Calculated properties

We ran optB88-vdW//r²SCAN+rVV10 on an inhibitor layer of (diethylamino)trimethylsilane (bound by SiMe3(NEt2) + H* → SiC3H9* + C4H11N) on methylated a-SiO₂ representing SiOCH, with surface densities of 2.8 nm⁻² for Si-CH₃ and 1.4 nm⁻² for OH (1.45 nm² cell) (remark: r2SCAN+rVV10 missed its lab check on layers' densities and losses; another form might fill its gaps; one patch of a glass that a learned potential made; the slab may have a lower form) and found that its maximum coverage before sites run out or added molecules gain over 0.5 eV less than the first is 0.7 molecules per nm². We ran HSE06-D3(BJ)//r²SCAN+rVV10 on an inhibitor layer of chlorotrimethylsilane (bound by SiMe3Cl + H* → SiC3H9* + HCl) on amorphous HfO₂ with 6.7 OH/nm² (1.19 nm² cell) (remark: r2SCAN+rVV10 missed its lab check on layers' densities and losses; one patch of a glass that a learned potential made) and found that its maximum coverage before sites run out or added molecules gain over 0.5 eV less than the first is 2.5 molecules per nm². We ran ωB97M-V//r²SCAN+rVV10 on an inhibitor layer of benzaldehyde (bound by benzaldehyde + H* → C7H7O*) on a-Si₃N₄ surface bearing 4.3 NH₂ groups and 4.3 NH groups per nm² (1.16 nm² cell) (remark: r2SCAN+rVV10 missed its lab check on layers' densities and losses; one patch of a glass that a learned potential made; the slab has a lower form; this layer may not form) and found that its maximum coverage before sites run out or added molecules gain over 0.5 eV less than the first is 4.3 molecules per nm². When an inhibitor layer of 1,3-dimethylimidazol-2-ylidene (bound by IMe → C5H7N2* + ½ H2) on clean (0001) facet of Ru (1.57 nm² cell) is calculated with optB88-vdW//r²SCAN+rVV10 (remark: r2SCAN+rVV10 missed its lab check on layers' densities and losses), the maximum coverage before sites run out or added molecules gain over 2.0 eV less than the first is 3.8 molecules per nm². We ran rev-vdW-DF2//r²SCAN+rVV10 on an inhibitor layer of butanal (bound by butanal → C4H7O* + ½ H2) on bare Mo(110) (1.54 nm² cell) (remark: r2SCAN+rVV10 missed its lab check on layers' densities and losses) and found that its maximum coverage before sites run out or added molecules gain over 1.9 eV less than the first is 5.2 molecules per nm². When an inhibitor layer of trimethylamine (bound by NMe3 → C3H8N* + ½ H2) on clean (111) facet of Cu (1.48 nm² cell) is calculated with optB88-vdW//r²SCAN+rVV10 (remark: r2SCAN+rVV10 missed its lab check on layers' densities and losses; the full layer is unfavourable at 200 °C and 100 Pa; this layer may not form), the maximum coverage before sites run out or added molecules gain over 0.5 eV less than the first is 2.7 molecules per nm². We ran optB88-vdW//r²SCAN+rVV10 on an inhibitor layer of butyltrihydroxysilane (bound by Si(nBu)(OH)3 → SiC4H11O3* + ½ H2) on bare W(110) (1.48 nm² cell) (remark: r2SCAN+rVV10 missed its lab check on layers' densities and losses; its electronic state is in doubt) and found that its maximum coverage before sites run out or added molecules gain over 1.6 eV less than the first is 5.4 molecules per nm². When an inhibitor layer of (dimethylamino)dimethyl(octyl)silane (bound by SiMe2(nOct)(NMe2) + H* → SiC10H23* + C2H7N) on amorphous Al₂O₃ with 7.2 OH/nm² (1.11 nm² cell) is calculated with r²SCAN+rVV10 (remark: this method missed its lab check on layers' densities and losses; one patch of a glass that a learned potential made; the slab has a lower form), the maximum coverage before sites run out or added molecules gain over 0.8 eV less than the first is 2.7 molecules per nm².